Simulation summary

compound; symmetry; case; method; remark; result
titanium disilicide; Fddd, #70; Cl diffusing interstitially, Cl on Si site at equilibrium with that atom displaced, a ≤ b ≤ c setting, along the slowest direction [010]; r2SCAN+rVV10 + harmonic transition-state theory on rescaled r2SCAN geometries and vibrations; "not checked against measurements; most of the impurity would be trapped at vacancies, so a measured diffusivity would be lower"; "log10 of the diffusion coefficient in m²/s at 100 °C -29.0; log10 of the diffusion coefficient in m²/s at 400 °C -19.1; log10 of the diffusion coefficient in m²/s at 800 °C -14.4; Arrhenius activation energy E_a of diffusion at 400 °C 1.66 eV; log10 of the diffusion pre-exponential factor D_0 (m²/s) at 400 °C -6.7"
one hydrogen atom introduced into the amorphous TiSi structure; -; averaged over structural models, excluding tunneling; RPBE + harmonic transition-state theory on rescaled r2SCAN geometries and vibrations; "not checked against measurements; for H in metallic glasses such barriers are mostly above the measured ones; a learned potential made the glass; may be off by several orders of magnitude"; "log10 of the diffusion coefficient in m²/s at 25 °C -23.9; log10 of the diffusion coefficient in m²/s at 100 °C -20.3; log10 of the diffusion coefficient in m²/s at 400 °C -14.1"
copper dialuminide; I4/mcm, #140; Br diffusing interstitially, fastest direction: [001]; PBEsol + harmonic transition-state theory on rescaled r2SCAN geometries and vibrations; "not checked against measurements; the small cell strains the interstitial, raising its energy; the small cell strains the saddle, raising its energy; the whole cell distorts at a saddle, so it may depend much on the cell's size; one saddle of the network is mostly a move of host atoms, with an assumed prefactor; one hop wasn't confirmed by a DFT saddle, so a barrier may be higher; most of the impurity would be trapped at vacancies, so a measured diffusivity would be lower"; "log10 of the diffusion coefficient in m²/s at 100 °C -19.0; log10 of the diffusion coefficient in m²/s at 400 °C -13.2; log10 of the diffusion coefficient in m²/s at 800 °C -10.5; Arrhenius activation energy E_a of diffusion at 400 °C 0.97 eV; log10 of the diffusion pre-exponential factor D_0 (m²/s) at 400 °C -5.9"
titanium trialuminide; I4/mmm, #139; B diffusing interstitially, slowest direction, parallel to [001]; r2SCAN+rVV10 + harmonic transition-state theory on rescaled r2SCAN geometries and vibrations; not checked against measurements; "log10 of the diffusion coefficient in m²/s at 100 °C -32.6; log10 of the diffusion coefficient in m²/s at 400 °C -20.3; log10 of the diffusion coefficient in m²/s at 800 °C -14.7; Arrhenius activation energy E_a of diffusion at 400 °C 2.03 eV; log10 of the diffusion pre-exponential factor D_0 (m²/s) at 400 °C -5.1"
TiAl; P4/mmm; F migration by the interstitial mechanism, in the slowest direction, within the (001) plane; RPBE + harmonic transition-state theory on rescaled r2SCAN geometries and vibrations; "not checked against measurements; run without spin, though r2SCAN would give the crystal moments"; "log10 of the diffusion coefficient in m²/s at 100 °C -13.8; log10 of the diffusion coefficient in m²/s at 400 °C -10.6; log10 of the diffusion coefficient in m²/s at 800 °C -9.1; Arrhenius activation energy E_a of diffusion at 400 °C 0.54 eV; log10 of the diffusion pre-exponential factor D_0 (m²/s) at 400 °C -6.5"
wolfram; Im-3m, #229; P diffusing interstitially; r2SCAN + harmonic transition-state theory; "not checked against measurements; the barrier differs much at the rougher settings that chose the path; most of the impurity would be trapped at vacancies, so a measured diffusivity would be lower"; "log10 of the diffusion coefficient in m²/s at 100 °C -12.6; log10 of the diffusion coefficient in m²/s at 400 °C -10.3; log10 of the diffusion coefficient in m²/s at 800 °C -9.2; Arrhenius activation energy E_a of diffusion at 400 °C 0.39 eV; log10 of the diffusion pre-exponential factor D_0 (m²/s) at 400 °C -7.3"
one hydrogen atom introduced into the amorphous Ta2N structure; -; averaged over structural models, excluding tunneling; RPBE + harmonic transition-state theory on rescaled r2SCAN geometries and vibrations; "not checked against measurements; for H in metallic glasses such barriers are mostly above the measured ones; a learned potential made the glass; may be off by several orders of magnitude"; "log10 of the diffusion coefficient in m²/s at 25 °C -20.2; log10 of the diffusion coefficient in m²/s at 100 °C -17.5; log10 of the diffusion coefficient in m²/s at 400 °C -12.5"